First-principles data

| crystal | system | method | remark | Bader effective charge of carbon in the ground state [e] | Bader atomic charge q(C) in the core-hole final state, hole charge counted [e] | Bader electron gain ΔN of the adsorbate in response to core ionization (overestimates the transferred charge) |
|---|---|---|---|---|---|---|
| Si(111), with one H on each top Si atom | C atom (in C9H24HfN3; bonded to 2 H, N and C; one of 3 alike) of the adsorbed product of the step Si-H* + Hf(NEtMe)4 → Si-Hf(NEtMe)3* + HNEtMe, coverage 0.87 per nm² | r2SCAN on r2SCAN+rVV10 geometries | the product may have lower forms | 0.44 | -0.73 | 0.15 |